Calculated properties

We ran r2SCAN+rVV10 on the reaction Ge-H* + MoF6 → Ge-MoF5* + HF on H/Ge(100)-(2×1) at one H per dimer atom (surface cell area 1.28 nm²) (remark: this method missed its lab check on barriers; an electron probably moves on adsorption; the path was followed in a higher electronic state) and found that its Ea from the adsorbed state is 1.45 eV.
We ran transition-state theory on optB88-vdW//r2SCAN+rVV10 on the reaction HfCl4 → HfCl3* + Cl* at a full inhibitor layer of benzenethiol (bound by PhSH → C6H5S* + ½ H2; 1.9 per nm²), less one molecule per cell, on bare Ru(0001) (1.57 nm² cell, gas at 10 Pa) (remark: not checked against measurements; with estimated vibrations) and found that its Arrhenius activation energy of the reaction from the adsorbed state at 250 °C is 0.38 eV, its log k (base 10, k in s⁻¹) for the surface reaction from the adsorbed state at 250 °C is 9.5, its lg(k_rev/s⁻¹), T = 250 °C is 11.4 and its log10 of the forward turnover frequency in s⁻¹ at 250 °C, neglecting the reverse reaction is 4.1.
We ran transition-state theory on rev-vdW-DF2//r2SCAN+rVV10 on the reaction O-H* + Ru(EtCp)2 → O-Ru(EtCp)* + EtCpH (Ru(EtCp)2 = bis(ethylcyclopentadienyl)ruthenium) on hydroxylated wurtzite ZnO(0001), with 5.6 bridging OH per nm² (1.08 nm² cell, gas at 10 Pa) (remark: this method missed its lab check on sticking probabilities; a higher saddle may lie on the way; the polar slab has an unscreened field) and found that its Arrhenius activation energy of the reaction from the adsorbed state at 250 °C is 1.72 eV, its log k (base 10, k in s⁻¹) for the surface reaction from the adsorbed state at 250 °C is -4.1, its lg(k_rev/s⁻¹), T = 250 °C is 9.4 and its log10 of the reaction probability per surface collision at 250 °C is -14.6.
We ran rev-vdW-DF2//r2SCAN+rVV10 on the reaction Mo(CO)6 → Mo(CO)5* + CO* at a full inhibitor layer of (dimethylamino)dimethyl(octyl)silane (bound by SiMe2(nOct)(NMe2) → SiC11H26N* + CH3*; 1.3 per nm²), less one molecule per cell, on clean tungsten (110) surface (surface cell area 1.48 nm²) (remark: not checked against measurements) and found that its reaction energy to the adsorbed products, relative to the separated reactants is -4.77 eV.
We ran HSE06-D3(BJ)//r2SCAN+rVV10 on the reaction Ru(C5H5)Et(CO)2* + H2 → RuH(C5H5)(CO)2* + C2H6 on amorphous Si3N4 with 4.3 NH2 and 4.3 NH per nm², carrying the product of RuCpEt(CO)2 → RuC9H10O2* (with new covalent bonds) (surface cell area 1.16 nm²) (remark: not checked against measurements; a higher saddle may lie on the way; an approximate top, which may be no true saddle; its edge-sharing tetrahedra may be unusually reactive; one patch of a glass that a learned potential made; the reference surface relaxed to a lower form; the slab has a lower form) and found that its transition-state level, with the zero of energy at the separated reactants is 1.79 eV.
We ran rev-vdW-DF2//r2SCAN+rVV10 on the reaction Ru(EtCp)* + H2 → RuH* + EtCpH on AlN(0001), with NH2 on three in four of the top Al atoms and NH3 on the rest, carrying the product of N-H* + Ru(EtCp)(dmpd) → N-Ru(EtCp)* + Hdmpd (surface cell area 1.00 nm²) (remark: not checked against measurements; a lower path may exist; a structure isn't fully relaxed; the polar slab has an unscreened field; the precursor's own reaction is doubtful; the saddle covers only part of the step; the saddle may be that of another motion) and found that its Ea from the adsorbed state is 2.09 eV and its transition-state level, with the zero of energy at the separated reactants is 1.96 eV.
We ran r2SCAN+rVV10 on the reaction [C6H5FN]* + HfCl4 → Cl* + [C6H5FN]HfCl3 at a full inhibitor layer of FC6H4NH2 (bound by FC6H4NH2 → C6H5NF* + ½ H2; 5.4 per nm²) on clean copper (111) surface (surface cell area 1.48 nm²) (remark: not checked against measurements; a surface atom is drawn up, over an unknown barrier) and found that its overall reaction energy, separated reactants to separated products is 2.27 eV.
We ran rev-vdW-DF2//r2SCAN+rVV10 on the reaction C4H7O* + H2 → butanal + H* at a full inhibitor layer of butanal (bound by butanal → C4H7O* + ½ H2; 5.4 per nm²) on clean platinum (111) surface (surface cell area 1.67 nm²) (remark: r2SCAN+rVV10 missed its lab check on layers' densities and losses; a barrierless path may exist; a higher saddle may lie on the way; an unconfirmed saddle) and found that its transition-state level, with the zero of energy at the separated reactants is 0.59 eV.
When the reaction O-H* + MoO2(acac)2 → O-MoO(OH)(acac)2* (MoO2(acac)2 = bis(acetylacetonato)dioxomolybdenum) on hydroxylated monoclinic ZrO2 (-111) surface with a bridging OH density of 4.5 nm⁻² (at a gas pressure of 10 Pa, in a 1.33 nm² simulation cell) is calculated with transition-state theory on optB88-vdW//r2SCAN+rVV10 (remark: r2SCAN+rVV10 missed its lab check on sticking probabilities; crowded by its periodic images; includes a rearrangement of the surface; other bonds change too; the product can fall back, so it assumes a further step that takes 1 s; with estimated vibrations), the log10 of the net rate per site in s⁻¹ at 150 °C, for this reaction in the absence of competing ones is -2.5, the log10 of the net rate per site in s⁻¹ at 250 °C, for this reaction in the absence of competing ones is -0.3, the log10 of the net rate per site in s⁻¹ at 350 °C, for this reaction in the absence of competing ones is -1.8 and the log10 of the net rate per site in s⁻¹ at 450 °C, for this reaction in the absence of competing ones is -4.0.
When the reaction O-[C3H9Si]* + MoO2Cl2 → O-MoOCl2(O[C3H9Si])* at a full inhibitor layer of (dimethylamino)trimethylsilane (bound by SiMe3(NMe2) + H* → SiC3H9* + C2H7N; 2.3 per nm²), less one molecule per cell, on hydroxylated rutile-type SnO2(110) with 4.7 μ1-OH and 4.7 μ2-OH per nm² (at a gas pressure of 10 Pa, in a 1.29 nm² simulation cell) is calculated with transition-state theory on HSE06-D3(BJ)//r2SCAN+rVV10 (remark: not checked against measurements; a structure isn't fully relaxed; from a constrained structure, not a true saddle; sensitive to the slab's thickness; the product can fall back, so it assumes a further step that takes 1 s; with estimated vibrations), the log10 of the net rate per site in s⁻¹ at 250 °C, for this reaction in the absence of competing ones is -10.5, the log10 of the net rate per site in s⁻¹ at 400 °C, for this reaction in the absence of competing ones is -8.2 and the log10 of the net rate per site in s⁻¹ at 550 °C, for this reaction in the absence of competing ones is -7.9.
When a full inhibitor layer of butylsilane (bound by SiH3(nBu) + H* → SiC4H11* + H2) on amorphous HfO2 with 6.7 OH per nm² (1.19 nm² cell, 4.2 molecules per nm²) is calculated with ωB97M-V//r2SCAN+rVV10 (remark: r2SCAN+rVV10 missed its lab check on layers' densities and losses; one patch of a glass that a learned potential made; this layer may not form), the average ΔE of reaction per molecule is -1.36 eV.
When bis(cyclopentadienyl)ruthenium adsorbed on clean cobalt (0001) surface (surface cell area 0.84 nm²) is calculated with transition-state theory on rev-vdW-DF2//r2SCAN+rVV10 (remark: this method missed its lab check on desorption; crowded by its periodic images; the adsorbed molecule has a nearly broken bond), the Arrhenius activation energy Ea,des for desorption of the intact molecule, T = 250 °C is 1.29 eV, the log10 of the rate coefficient for molecular desorption in s⁻¹ at 150 °C is 0.6, the log10 of the rate coefficient for molecular desorption in s⁻¹ at 250 °C is 3.6, the log10 of the rate coefficient for molecular desorption in s⁻¹ at 350 °C is 5.6 and the log10 of the rate coefficient for molecular desorption in s⁻¹ at 450 °C is 7.0.
We ran rev-vdW-DF2//r2SCAN+rVV10 on the reaction CCTBA → Co2(CO)6* + C6H10* (CCTBA = dicobalt hexacarbonyl tert-butylacetylene) at a full inhibitor layer of aniline (bound by aniline → C6H6N* + ½ H2; 4.5 per nm²), less one molecule per cell, on bare TiN(100) (1.78 nm² cell) (remark: not checked against measurements; from a constrained structure, not a true saddle; its electronic state is in doubt; the inhibitors move aside, over an unknown barrier) and found that its transition-state level, with the zero of energy at the separated reactants is 4.89 eV and its Ea from the adsorbed state is 5.61 eV.
When MoO2Cl2 adsorbed on a full inhibitor layer of benzoic acid (bound by PhCOOH → C7H5O2* + ½ H2; 2.0 per nm²) on clean molybdenum (110) surface (surface cell area 1.54 nm²) is calculated with r2SCAN+rVV10, the nearest-neighbor distance from the molecule's O to surface Mo is 2.02 Å, the smallest adsorbate–substrate Mo–Mo separation is 2.59 Å, the precursor Mo height above the top non-hydrogen atom of the undisturbed layer is -0.2 Å and the net Bader charge of the adsorbed molecule is -2.00 e.
We ran HSE06-D3(BJ)//r2SCAN+rVV10 on the reaction C8H11O2Si* + H2O → C8H12O3Si + H* at a full inhibitor layer of trimethoxy(phenyl)silane (bound by SiPh(OMe)3 + H* → SiC8H11O2* + CH4O; 2.1 per nm²) on amorphous SiO2 with 4.1 OH/nm² (surface cell area 1.45 nm²) (remark: r2SCAN+rVV10 missed its lab check on layers' densities and losses; one patch of a glass that a learned potential made; the slab has a lower form) and found that its reaction energy to the adsorbed products, relative to the separated reactants is -0.06 eV, its overall reaction energy, separated reactants to separated products is 0.94 eV and its ΔE_des (gaseous product) is 1.00 eV.
When H2 adsorbed on a full inhibitor layer of trimethoxy(phenyl)silane (bound by SiPh(OMe)3 + H* → SiC8H11O2* + CH4O; 1.8 per nm²) on amorphous Al2O3 with 7.2 OH/nm² (at a gas pressure of 10 Pa, in a 1.11 nm² simulation cell) is calculated with transition-state theory on optB88-vdW//r2SCAN+rVV10 (remark: r2SCAN+rVV10 missed its lab check on layers' densities and losses; one patch of a glass that a learned potential made; the slab has a lower form), the log10 θeq of the intact molecule at 250 °C, neglecting reactions is -8.2.
We ran transition-state theory on r2SCAN+rVV10 on the reaction MoO2Cl2 → MoO2Cl* + Cl* at a full inhibitor layer of butanethiol (bound by BuSH + OH* → C4H9S* + H2O; 5.8 per nm²), less one molecule per cell, on hydroxylated (0001) surface of hexagonal La2O3 with 10.0 OH groups per nm² (at a gas pressure of 10 Pa, in a 1.20 nm² simulation cell) (remark: not checked against measurements; from a constrained structure, not a true saddle; in the adsorbed product the ligand only bridges to the surface; the product can fall back, so it assumes a further step that takes 1 s; the slab has a lower form; the surface has many forms, and lower ones may exist; the top may be a constrained point on the way into the layer; the top of the way in, as none of the reaction's own was located; with estimated vibrations) and found that its log10 of the net rate per site in s⁻¹ at 250 °C, for this reaction in the absence of competing ones is -8.4, its log10 of the net rate per site in s⁻¹ at 400 °C, for this reaction in the absence of competing ones is -9.8 and its log10 of the net rate per site in s⁻¹ at 550 °C, for this reaction in the absence of competing ones is -10.6.
When the reaction O-H* + MoCl5 → O-MoCl4* + HCl on dimerized Si(100)-(2×1) slab bearing one OH per dimer along one side of the row and one H per dimer along the other (at a gas pressure of 10 Pa, in a 1.18 nm² simulation cell) is calculated with transition-state theory on optB88-vdW//r2SCAN+rVV10 (remark: r2SCAN+rVV10 missed its lab check on sticking probabilities; a lower, reacted state exists; includes a surface proton's move; other bonds change too), the Arrhenius activation energy of the reaction from the adsorbed state at 250 °C is 0.70 eV and the log k (base 10, k in s⁻¹) for the surface reaction from the adsorbed state at 250 °C is 7.9.
When an inhibitor layer of butanethiol (bound by BuSH → C4H9S* + ½ H2) on clean (110)-oriented NiAl surface (surface cell area 0.92 nm²) is calculated with RPBE//r2SCAN+rVV10 (remark: r2SCAN+rVV10 missed its lab check on layers' densities and losses), the maximum coverage before sites run out or added molecules gain over 0.9 eV less than the first is 4.3 molecules per nm².
When the reaction MoOF3* + H2 → MoHOF2* + HF on disordered RuO2 layer on Ru(0001), with 3.8 OH per nm² (a model of ruthenium's native oxide), carrying the product of O-H* + MoOF4 → O-MoOF3* + HF (1.57 nm² cell, gas at 10 Pa) is calculated with transition-state theory on rev-vdW-DF2//r2SCAN+rVV10 (remark: not checked against measurements; its electronic state is in doubt; one patch of a glass that a learned potential made), the log10 of the net rate per site in s⁻¹ at 150 °C, for this reaction in the absence of competing ones is -15.2, the log10 of the net rate per site in s⁻¹ at 250 °C, for this reaction in the absence of competing ones is -11.8, the log10 of the net rate per site in s⁻¹ at 350 °C, for this reaction in the absence of competing ones is -9.6 and the log10 of the net rate per site in s⁻¹ at 450 °C, for this reaction in the absence of competing ones is -7.9.
When the reaction MoF6 → MoF5* + F* on clean iridium (111) surface (surface cell area 1.02 nm²) is calculated with optB88-vdW//r2SCAN+rVV10 (remark: not checked against measurements; the product is barely a minimum), the reaction energy to the adsorbed products, relative to the separated reactants is -0.27 eV.
When H2O adsorbed on a full inhibitor layer of (dimethylamino)trimethylsilane (bound by SiMe3(NMe2) + H* → SiC3H9* + C2H7N; 2.8 per nm²) on wurtzite CoO(0001) with 5.7 bridging OH per nm² (a model of native cobalt oxide) (surface cell area 1.40 nm²) is calculated with r2SCAN+rVV10 (remark: includes a rearrangement of the surface), the change in the cell's dipole moment on adsorption (positive if its positive end points outward) is -0.23 e Å, the zero-point energy correction to the adsorption energy is 0.12 eV and the harmonic adsorption entropy at 250 °C and 1 bar is -163 J/(mol K).
When tetrakis(dimethylamido)hafnium adsorbed on a full inhibitor layer of 3-hexyne (bound by hexyne + H* → C6H11*; 2.7 per nm²), less one molecule per cell, on W native oxide, modeled as a-WO3 with 4.1 OH/nm² (at a gas pressure of 10 Pa, in a 1.46 nm² simulation cell) is calculated with transition-state theory on r2SCAN+rVV10 (remark: not checked against measurements; one patch of a glass that a learned potential made; with estimated vibrations), the log10 θeq of the intact molecule at 250 °C, neglecting reactions is -6.8.
When the reaction Ru(EtCp)2 → C14H17Ru* + H* (by C-H scission; Ru(EtCp)2 = bis(ethylcyclopentadienyl)ruthenium) at a full inhibitor layer of butylphosphonic acid (bound by BuPO3H2 + OH* → PC4H10O3* + H2O; 3.4 per nm²) on amorphous MoO3 with 4.1 OH per nm² (a model of molybdenum's native oxide) (1.46 nm² cell, gas at 10 Pa) is calculated with transition-state theory on optB88-vdW//r2SCAN+rVV10 (remark: not checked against measurements; a structure isn't fully relaxed; from a constrained structure, not a true saddle; one patch of a glass that a learned potential made; the product can fall back, so it assumes a further step that takes 1 s; with estimated vibrations), the log10 of the net rate per site in s⁻¹ at 150 °C, for this reaction in the absence of competing ones is -20.0, the log10 of the net rate per site in s⁻¹ at 250 °C, for this reaction in the absence of competing ones is -16.3 and the log10 of the net rate per site in s⁻¹ at 350 °C, for this reaction in the absence of competing ones is -14.6.
When the reaction Ge-H* + MoCl5 → Ge-MoCl4* + HCl at a full inhibitor layer of (dimethylamino)trimethylsilane (bound by SiMe3(NMe2) + H* → SiC3H9* + C2H7N; 3.3 per nm²) on Si0.5Ge0.5(100) surface with each dimer's Si bearing OH and its Ge bearing H, on alternate sides of the dimer row (at a gas pressure of 10 Pa, in a 1.22 nm² simulation cell) is calculated with transition-state theory on optB88-vdW//r2SCAN+rVV10 (remark: not checked against measurements; an electron may have moved between the precursor and the surface; from a constrained structure, not a true saddle; one random arrangement of the alloy; with estimated vibrations), the log k (base 10, k in s⁻¹) for the surface reaction from the adsorbed state at 400 °C is -18.2.
We ran transition-state theory on r2SCAN+rVV10 on MoO2Cl2 adsorbed on a full inhibitor layer of (dimethylamino)trimethylsilane (bound by SiMe3(NMe2) → SiC5H14N* + H*; 2.7 per nm²), less one molecule per cell, on clean CoSi2(111) terminated by a Si-Co-Si trilayer (surface cell area 1.10 nm²) (remark: not checked against measurements; with estimated vibrations) and found that its Arrhenius activation energy Ea,des for desorption of the intact molecule, T = 400 °C is 2.72 eV, its log10 of the prefactor of molecular desorption in s⁻¹ at 400 °C is 19.3, its log10 of the rate coefficient for molecular desorption in s⁻¹ at 250 °C is -7.0, its log10 of the rate coefficient for molecular desorption in s⁻¹ at 400 °C is -1.1 and its log10 of the rate coefficient for molecular desorption in s⁻¹ at 550 °C is 2.6.